First-principles data

Crystal & Space group & lab value & Method & Bulk modulus B [GPa] \\
\hline
TaNbN$_{2}$ & P-6 & - & PET-OMat-S (machine-learned potential) & 306 \\
SnSi$_{5}$C$_{6}$ & Cm & - & GFN1-xTB (tight binding) & 195 \\
Cu$_{3}$GaN & Pm-3m & - & DFT-PBEsol & 142 \\
MoCu$_{2}$Al & F-43m & - & EAM (force field) & 103 \\
GaBNP & P3m1 & - & PET-MAD-S 1.6+D3(BJ) (machine-learned potential) & 164 \\
dhcp Al & - & Al (Fm-3m): bulk modulus = 75 GPa (adiabatic) & DFT-PBEsol & 82 \\
HfSSe & P3m1 & - & DFT (LDA) & 45 \\
Ru$_{2}$IrNi & Pmm2 & - & PET-OMat-S (machine-learned potential) & 285 \\